{"compound": "C38-type MnAlGe", "system": "neutral Al antisite on the Ge site, 24-atom simulation cell, with respect to the elemental phases", "method": "PET-OMat-S (machine-learned potential)", "formation enthalpy [eV]": 0.12}
{"compound": "TiGaF₅", "space_group": "C2/c", "system": "neutral Ga antisite on the Ti site, 28-atom simulation cell, with respect to the elemental phases", "method": "HSE06", "remark": "doubtful: it includes the strain energy of another functional's geometry", "formation enthalpy [eV]": 4.20}
{"compound": "CsAuCdSe₂", "space_group": "C2/m", "system": "neutral Se monovacancy, 30-atom simulation cell, with respect to the elemental phases", "method": "HSE06", "remark": "doubtful: it includes the strain energy of another functional's geometry", "formation enthalpy [eV]": 1.94}
{"compound": "Ag₉Zn₂Ga", "space_group": "P4/mmm", "system": "neutral Zn antisite on the Ag site (site 4 of 4), 24-atom simulation cell, with respect to the elemental phases", "method": "PET-OMat-S (machine-learned potential)", "formation enthalpy [eV]": -0.01}
{"compound": "SnGeSi3", "space_group": "C2/m", "system": "neutral Si vacancy (next to 1 Ge and 3 Sn), 30-atom cell, from the pure elements", "method": "HSE06", "remark": "doubtful: it includes the strain energy of another functional's geometry", "formation enthalpy [eV]": 1.64}
{"compound": "SrInSn₄", "space_group": "Immm", "system": "neutral Sr monovacancy, 24-atom simulation cell, with respect to the elemental phases", "method": "PBEsol", "formation enthalpy [eV]": 2.78}
{"compound": "TaNbMoP₃", "space_group": "Cm", "system": "neutral Mo monovacancy, 36-atom simulation cell, with respect to the elemental phases", "method": "HSE06", "remark": "doubtful: it includes the strain energy of another functional's geometry", "formation enthalpy [eV]": 3.29}
{"compound": "In5Ga2As2Sb5", "space_group": "R3m", "system": "neutral Sb vacancy (site 2 of 5), 42-atom cell, from the pure elements", "method": "PBEsol", "remark": "doubtful: it relaxed to a cell whose proportions differ from the given one's by over 8%", "formation enthalpy [eV]": 2.26}
{"compound": "Ca3PdAg2", "space_group": "P4/mmm", "system": "neutral Ca vacancy (14-fold site), 24-atom cell, from the pure elements", "method": "BEEF-vdW", "remark": "doubtful", "formation enthalpy [eV]": 1.47}
{"compound": "GeS", "space_group": "Amm2", "system": "neutral H interstitial defect, 24-atom simulation cell, Ge-rich chemical potentials", "method": "r²SCAN-L", "remark": "doubtful: it includes the strain energy of another functional's geometry", "formation enthalpy [eV]": 0.71}
{"compound": "Zr₃TiSeTe₇", "space_group": "P3m1", "system": "neutral Ti antisite on the Te site (site 2 of 7), 36-atom simulation cell, with respect to the elemental phases", "method": "rVV10", "formation enthalpy [eV]": 3.56}
{"compound": "ZrWMoS₆", "system": "neutral S monovacancy (next to 1 Mo and 2 Zr) in a sheet, 27-atom simulation cell, with respect to the elemental phases", "method": "MACE-MPA-0 (machine-learned potential)", "formation enthalpy [eV]": 2.35}